Crystal	System	Theory	Remark	Estimated final outward KE of escaped HfBrO(OH)$_{2}$ following a recoil of 16.45 eV [eV]
amorphous HfO$_{2}$ with 6.7 OH per nm², then with OH replaced by Br at 1.7 per nm²	recoil ejection of HfBr from the surface, HfBr launched as a whole along the outward normal, its Hf having 5 bonds to surface O and lying 2.58 Å below the outermost atom, 1.19 nm² surface cell, T = 0 K	r2SCAN molecular dynamics	not checked against measurements; may be off, as the trajectory didn't conserve energy well; a learned potential made the glass	0.23